First-principles data

With r2SCAN on r2SCAN+rVV10 geometries, we obtain for an unsupported (110) nanosheet comprising 8 cationic layers of orthorhombic Pca21-ZrO2 (polar c axis, -3% in-plane biaxial strain, unpassivated) (remark: not checked against measurements) an excess energy of the equally strained parent bulk over the zero-strain bulk monoclinic polymorph (P21/c) of 146.6 meV per cation.
Calculations on a free-standing (011) film of 8 cation layers cut from polar orthorhombic (Pca21) Hf0.5Zr0.5O2 (polar axis c, Hf and Zr in alternate planes, at -1.5% biaxial strain, bare, faces named by its polarization as cut) with LDA on r2SCAN+rVV10 geometries (remark: not checked against measurements) yield an excess energy of the equally strained parent bulk over the zero-strain bulk monoclinic polymorph (P21/c) of 40.3 meV per cation.